| formula | symmetry | case | method | remark | result | lab value |
|---|---|---|---|---|---|---|
| triclinic Sn3GeSi2 | P-1, No. 2 | - | PET-MAD-S 1.6 (machine-learned potential) | - | compression modulus 56 GPa | - |
| monoclinic PbSnSTe | P2/m, No. 10 | - | GAM | doubtful | m_h* (harmonic average over directions) 0.096 m₀ | - |
| YZrP2 | P4/mmm | - | r2SCAN+D3(BJ) | - | average volume per atom 20 Å³/atom | - |
| Y3Li2Ag | P4/mmm | - | PET-MAD-S 1.6 (machine-learned potential) | - | average volume per atom 25 Å³/atom | - |
| orthorhombic InBiO4 | Cmmm, No. 65 | -0.75% biaxial strain in the (001) plane | HISS | - | theoretical E_g (direct) 2.251 eV; strain energy E_s 1.254 meV atom⁻¹; mean in-plane stress (negative in compression) -2.108 GPa | - |
| SnGe2N4 | Imma | - | r2SCANh | - | theoretical E_g (direct) 1.898 eV | - |
| orthorhombic Li4CuNF2 | Immm, No. 71 | - | PET-MAD-S 1.6 (machine-learned potential) | without LO-TO splitting | highest-frequency Γ mode without LO–TO splitting 940 cm-1 | - |
| tetragonal TiZn2Si | P4/mmm, No. 123 | - | hybrid DFT (HSE06) | - | E_f -0.3 eV/atom | - |
| Hg2Mg2S3Se | Pmm2 | - | DFT (r2SCAN) | - | E_f -0.9 eV/atom | - |
| tetragonal ordered Hf1.5Zr0.5Sn | P-4m2, No. 115 | -1% biaxial strain in the (001) plane | DFT (PBEsol) | - | theoretical energy band gap 0.0 eV | - |
| monoclinic ordered Cd0.8Hg0.2S0.2Se0.2Te0.6 | Cm, No. 8 | - | vdW-DF-cx | - | average volume per atom 31 Å³/atom | - |
| orthorhombic Si3C | Imm2, No. 44 | - | DFT (LDA) | - | average volume per atom 14 Å³/atom | - |
| monoclinic ZnSiP2 | Cm, No. 8 | - | hybrid DFT (HSE06) | - | E_f -0.3 eV/atom | ZnSiP2 (I-42d): formation enthalpy -123.9 kJ/mol |
| tetragonal NbIr4 | I4/m, No. 87 | - | HISS | without LO-TO splitting | highest-frequency Γ mode without LO–TO splitting 201 cm-1 | - |
| trigonal Hf2CN4 | P-3m1, No. 164 | - | DFT (LDA) | - | average volume per atom 12 Å³/atom | - |
| SnGe2SiO8 | Immm | - | r2SCAN+rVV10 | - | average volume per atom 10 Å³/atom | - |